Computed values

| Compound | Space group | System | Theory | Remark | Result |
|---|---|---|---|---|---|
| alpha-gallium mononitride | - | F_i–F_i complex, charge -1, spin 1/2, about Cs symmetry, nucleus: N with 4 Ga at 1.92 to 1.97 Å, 2.76 Å from the atom with the most spin | r²SCAN on HSE06 geometries | in a test radical the isotropic part was over 25% off the all-electron value | isotropic ¹⁴N hyperfine coupling a 2.11 MHz; axial ¹⁴N hyperfine coupling b (A∥ = a + 2b) 1.24 MHz |
| beta-Si3N4 | P63/m | interstitial Si, charge +3, spin 1/2, about Cs symmetry, nucleus: N with 4 Si at 1.77 to 1.93 Å, 1.93 Å from the atom with the most spin, mean of 2 alike | HSE06 hybrid DFT | - | isotropic ¹⁴N hyperfine coupling a 3.31 MHz; axial ¹⁴N hyperfine coupling b (A∥ = a + 2b) 1.35 MHz; quadrupole coupling eQVzz/h of ¹⁴N 0.73 MHz; field-gradient asymmetry η 0.61; net spin on the atom (in its Voronoi cell) 0.024 electrons; net s spin on the atom (in its PAW sphere) 0.001 electrons |